DFT results

Formula, Space group, Functional, Result
Ca(NH2)2, P21/c, r2SCAN, valence-band separation Ev1 − Ev2 0.00 eV
PtZn5, P-62m, r2SCAN, ωp 7.61 eV; rms electron group velocity at EF 11.3 ×10⁵ m/s; λ × ρ0 9.79 ×10⁻¹⁶ Ω m²; lowest free-carrier plasma energy 7.15 eV; ħω_p (max) 8.46 eV; ρλ along the most favorable axis 8.17 ×10⁻¹⁶ Ω m²
olivine Mn2GeO4, -, r2SCAN+U, max. atomic-sphere spin moment ms 4.26 μB; avg. spin splitting (VBM − 1 eV to VBM) 0.020 eV; average spin splitting in the lowest 1 eV of unoccupied states 0.009 eV; energy of the lowest competing magnetic order relative to the lowest altermagnetic order 1.5 meV per magnetic atom
YMnCoSi2, I-4m2, r2SCAN, 4d-projected electron count per Y site in the occupied bands 2.3; centroid of the occupied Y 4d PDOS (EF = 0) -2.91 eV; 3d-projected electron count per Mn site in the occupied bands 5.8; centroid of the occupied Mn 3d PDOS (EF = 0) -2.93 eV; 3d-projected electron count per Co site in the occupied bands 8.0; centroid of the occupied Co 3d PDOS (EF = 0) -1.97 eV
Sc2SnP, R-3m, r2SCAN, ΔEf -1.16 eV atom⁻¹
Na2Co3O6, C2/m, r2SCAN+U, energy offset ΔE to the next same-spin valence band 0.00 eV
KDySiS4, P21, r2SCAN, mh* (∥ b) 0.94 m₀; mh* at 8° from [10−1] 2.8 m₀; mh* at 9° from [101] 9.6 m₀
BaSb2Te4, Cmcm, r2SCAN+rVV10, volume 35.3 A^3/atom